Computed values

DFT-HSE06 gives Os on the Ge site in rutile germanium dioxide (charge +1, spin 3/2, about D2h symmetry, nucleus: Ge with 6 O at 1.87 to 1.95 Å, 3.48 Å from the atom with the most spin, mean of 4 alike) (remark: the ground state is unsure; the isotropic part lacks core polarization) an isotropic component of the germanium-73 hyperfine tensor of -1.20 MHz and a ⁷³Ge dipolar hyperfine constant T (A∥ = a_iso + 2T) of -0.14 MHz.
DFT-HSE06 gives the Ti interstitial in diamond-cubic germanium (Fd-3m, no. 227) (at the measured lattice, charge +2, spin 1, about C3v symmetry, nucleus: Ge with 4 Ge at 2.44 to 2.57 Å and 1 Ti at 2.58 Å, 2.58 Å from the atom with the most spin, mean of 3 alike) (remark: the isotropic part lacks core polarization) an isotropic component of the germanium-73 hyperfine tensor of 7.64 MHz and a ⁷³Ge dipolar hyperfine constant T (A∥ = a_iso + 2T) of 0.14 MHz.